Simulation summary

formula	case	functional	remark	result
free-standing (001) slab of monoclinic (P21/c) Hf<sub>0.5</sub>Zr<sub>0.5</sub>O<sub>2</sub> with 6 cation layers	Hf and Zr in alternate planes, with 1 NH3 taken up on each face per 27 Å² cell	r²SCAN+rVV10	not checked against measurements; sensitive to the arrangement of H	interlayer separation Δz between cation planes 1 and 2 (plane 1 on the higher-vacuum-level side) 2.613 Å; interlayer separation Δz between cation planes 2 and 3 (plane 1 on the higher-vacuum-level side) 2.608 Å; interlayer separation Δz between cation planes 3 and 4 (plane 1 on the higher-vacuum-level side) 2.611 Å; interlayer separation Δz between cation planes 4 and 5 (plane 1 on the higher-vacuum-level side) 2.609 Å; interlayer separation Δz between cation planes 5 and 6 (plane 1 on the higher-vacuum-level side) 2.612 Å
free-standing (-111) slab of monoclinic (P21/c) ZrO<sub>2</sub> with 5 cation layers	at -1.5% biaxial strain, bare	r²SCAN+rVV10	not checked against measurements	vertical distance from cation layer 1 to cation layer 2, counted from the surface and averaged over the upper and lower faces 3.200 Å; vertical distance from cation layer 2 to cation layer 3, counted from the surface and averaged over the upper and lower faces 3.191 Å
free-standing (100) slab of monoclinic (P21/c) HfO<sub>2</sub> with 6 cation layers	with 1 H2O taken up on each face per 27 Å² cell	r²SCAN+rVV10	not checked against measurements	vertical distance from cation layer 1 to cation layer 2, counted from the surface and averaged over the upper and lower faces 2.242 Å; vertical distance from cation layer 2 to cation layer 3, counted from the surface and averaged over the upper and lower faces 2.782 Å; vertical distance from cation layer 3 to cation layer 4, counted from the surface and averaged over the upper and lower faces 2.235 Å
freestanding anatase-phase (I41/amd) TiO<sub>2</sub> nanosheet with (001) faces and 6 cation layers	bare	r²SCAN+rVV10	not checked against measurements	vertical distance from cation layer 1 to cation layer 2, counted from the surface and averaged over the upper and lower faces 2.315 Å; vertical distance from cation layer 2 to cation layer 3, counted from the surface and averaged over the upper and lower faces 2.390 Å; vertical distance from cation layer 3 to cation layer 4, counted from the surface and averaged over the upper and lower faces 2.377 Å
a free-standing (11-20) film of 6 cation layers cut from α (corundum, R-3c) Al2O3	indexed on a 4.8 × 4.8 × 13.0 Å cell, in-plane lattice relaxed, with areas as cut, bare	r²SCAN+rVV10	not checked against measurements	vertical distance from cation layer 1 to cation layer 2, counted from the surface and averaged over the upper and lower faces 2.367 Å; vertical distance from cation layer 2 to cation layer 3, counted from the surface and averaged over the upper and lower faces 2.389 Å; vertical distance from cation layer 3 to cation layer 4, counted from the surface and averaged over the upper and lower faces 2.384 Å
(0001) slab in vacuum with 3 cation layers cleaved from bulk wurtzite GaN (space group P6_3mc)	bare, faces named by its polarization as cut	r²SCAN+rVV10	not checked against measurements; the film left that phase as it relaxed, and what it became depends on the search	out-of-plane distance between metal-ion layers 1 and 2, numbered from the positively poled face 2.455 Å; out-of-plane distance between metal-ion layers 2 and 3, numbered from the positively poled face 2.455 Å